Formula & Case & Method & Remark & Electronic energy of reaction [eV] & Gibbs free energy change at 200 °C for gaseous reactants and products each at 1 bar [eV] & Gibbs free energy change at 300 °C for gaseous reactants and products each at 1 bar [eV] & Gibbs free energy change at 400 °C for gaseous reactants and products each at 1 bar [eV] \\
\hline
reaction Rh(Me-amd)(CO)2(g) + 4 H2O(g) → Rh(s) + 2 CO2(g) + 2 HCN(g) + 2 CO(g) + 15/2 H2(g) & Me-amd: N,N'-dimethylacetamidinate & rev-vdW-DF2 & this method missed its lab check, putting depositions too far uphill & 6.73 & 0.03 & -1.02 & -2.09 \\
the reaction 1/3 Ru3(CO)12(g) + 4 O3(g) → Ru(s) + 4 CO2(g) + 4 O2(g) & - & rev-vdW-DF2 & this method missed its lab check, putting depositions too far uphill & -14.83 & -16.98 & -17.44 & -17.89 \\
overall reaction MoO2Cl2(g) + 3 CH3CH(CH3)OH(g) → Mo(s) + 3 CH3C(CH3)O(g) + 2 HCl(g) + 2 H2O(g) & - & optB88-vdW//rev-vdW-DF2 & this method missed its lab check, putting depositions too far uphill & 2.91 & 0.30 & -0.16 & -0.63 \\